Simulation summary

With RPBE, we obtain for In$_4$Te$_3$ [R-3m, no. 166] (remark: doubtful) a DOS within ~0.4 eV of E$_F$ of 0.443 states/eV per atom. With r²SCAN, we obtain for GaAlNAs [R3m, no. 160] a DOS within ~0.4 eV of E$_F$ of 0.128 states/eV per atom. Calculations on the point defect $\mathrm{Ga_{Si}}$ in WSiC$_2$ [P6$_3$mc, no. 186] (substitution level 1/8) with PBE yield a DOS within ~0.4 eV of E$_F$ of 0.359 states/eV per atom. With PBEsol, we obtain for PdAs2 [Pa-3] a DOS within ~0.4 eV of E$_F$ of 0.270 states/eV per atom. Calculations on MgNi4S6 [R-3] with LDA yield a DOS within ~0.4 eV of E$_F$ of 0.586 states/eV per atom. With PBE, we obtain for ScN [I4/mmm] (under -1% of biaxial strain in the (001) plane) a DOS within ~0.4 eV of E$_F$ of 0.036 states/eV per atom. With PBEsol, we obtain for Ta$_7$NbC$_8$ [C2/m, no. 12] a DOS within ~0.4 eV of E$_F$ of 0.314 states/eV per atom. With LDA, we obtain for a neutral Sn-on-Ge antisite (site 3 of 5) in Sn4Ge5Si5 [P1] (28-atom cell) a DOS within ~0.4 eV of E$_F$ of 0.053 states/eV per atom. With PBEsol, we obtain for the neutral point defect $\mathrm{V_{N}}$ in rock-salt HfN (32-atom supercell) a DOS within ~0.4 eV of E$_F$ of 0.327 states/eV per atom. Calculations on RuCuAl$_4$ [R-3m, no. 166] with LAK yield a DOS within ~0.4 eV of E$_F$ of 0.363 states/eV per atom. With GFN1-xTB (tight binding), we obtain for ZrMoS$_4$ [R3m, no. 160] a DOS within ~0.4 eV of E$_F$ of 0.210 states/eV per atom. Calculations on TaWGeSi$_3$ [Amm2, no. 38] with SCAN yield a DOS within ~0.4 eV of E$_F$ of 0.254 states/eV per atom. Calculations on TaP [P6$_3$/mmc, no. 194] with PBE yield a DOS within ~0.4 eV of E$_F$ of 0.335 states/eV per atom. Calculations on Ni substituting for Pt in PtAg [P-6m2] (5.56% Ni) with PBE yield a DOS within ~0.4 eV of E$_F$ of 0.495 states/eV per atom. With LDA, we obtain for SbBN$_2$ [P3m1, no. 156] (remark: doubtful: the average over energy may be far from the value at the Fermi level itself, and can even change the other way) a DOS within ~0.4 eV of E$_F$ of 0.027 states/eV per atom. With rev-vdW-DF2, we obtain for Sc4Ir7Si6 [Im-3m] a DOS within ~0.4 eV of E$_F$ of 0.438 states/eV per atom. With LDA, we obtain for a neutral Pd vacancy (12-fold site) in Pt3Pd2Ni3Si4 [Pm] (24-atom cell) a DOS within ~0.4 eV of E$_F$ of 0.244 states/eV per atom. With PBEsol, we obtain for the point defect $\mathrm{In_{Mg}}$ (site 2 of 2) in Mg$_6$AlSn [P-6m2, no. 187] (substitution level 1/18) a DOS within ~0.4 eV of E$_F$ of 0.418 states/eV per atom. Calculations on a sheet of VS2 with PBEsol yield a DOS within ~0.4 eV of E$_F$ of 0.559 states/eV per atom, a spin polarization near E$_F$ of -0.97 % and a highest spin magnetic moment among all atomic sites of 0.337 μB. With PBEsol, we obtain for rhombohedral Sb a DOS within ~0.4 eV of E$_F$ of 0.256 states/eV per atom. With PBEsol, we obtain for the neutral point defect $\mathrm{N_{C}}$ in TiNbCN [P4/mmm, no. 123] (32-atom supercell) a DOS within ~0.4 eV of E$_F$ of 0.381 states/eV per atom. Calculations on HfTi$_3$Si$_3$Ge [Pm, no. 6] with SCAN yield a DOS within ~0.4 eV of E$_F$ of 0.359 states/eV per atom. Calculations on the neutral point defect $\mathrm{V_{Al}}$ (next to 6 Al and 4 Ni) in Rh$_2$Ni$_3$Al$_{10}$ [P4/mmm, no. 123] (30-atom supercell) with PBEsol yield a DOS within ~0.4 eV of E$_F$ of 0.413 states/eV per atom. With PBEsol, we obtain for the point defect $\mathrm{Sn_{Si}}$ (site 2 of 2) in TaTi$_3$Si$_4$ [Pmmm, no. 47] (25% Sn substitution) a DOS within ~0.4 eV of E$_F$ of 0.617 states/eV per atom. With SCAN, we obtain for a neutral Ge vacancy in Sn2GeSi [R3m] (28-atom cell) a DOS within ~0.4 eV of E$_F$ of 0.263 states/eV per atom. Calculations on TaPt$_3$S$_2$Se$_6$ [Pm, no. 6] with r²SCAN yield a DOS within ~0.4 eV of E$_F$ of 0.221 states/eV per atom. With SCAN, we obtain for the neutral point defect $\mathrm{V_{Sn}}$ in Ag$_6$ZnSn [Pmm2, no. 25] (32-atom supercell) a DOS within ~0.4 eV of E$_F$ of 0.279 states/eV per atom. With optB86b-vdW, we obtain for Si$_5$C$_3$Ge$_2$ [Imm2, no. 44] a DOS within ~0.4 eV of E$_F$ of 0.154 states/eV per atom. With SCAN, we obtain for TaWMoP3 [P3m1] a DOS within ~0.4 eV of E$_F$ of 0.383 states/eV per atom. Calculations on the point defect $\mathrm{Au_{Cu}}$ in YCu$_2$Er [Fm-3m, no. 225] (substitution level 1/16) with r²SCAN yield a DOS within ~0.4 eV of E$_F$ of 0.953 states/eV per atom, a spin polarization near E$_F$ of -40.21 % and a highest spin magnetic moment among all atomic sites of 2.862 μB. With r²SCAN, we obtain for TiTaC$_2$ [Pmmn, no. 59] a DOS within ~0.4 eV of E$_F$ of 0.284 states/eV per atom. Calculations on Pb substituting for Ta (3-fold site) in Ta2NbN3 [P-6] (1 in 12) with PBEsol yield a DOS within ~0.4 eV of E$_F$ of 0.159 states/eV per atom.